First-principles data

Within PET-MAD-S 1.6 (machine-learned potential), a Ga-for-In substitution in trigonal Hf₃Rh₂In₃ (P31m, trigonal) (1 out of 18) is found to have an energy of substitution of -0.09 eV.